Crystal	Symmetry	System	Method	Remark	Surface energy [J m-2]
Fe3PtPd2	Pmmm	(110) surface, 6.5 Å film	BEEF-vdW	doubtful: it includes the strain energy of another functional's geometry	1.67